Simulation summary

Ti6CrGa5 in Immm by DFT (PBEsol) => bulk elastic modulus 136 GPa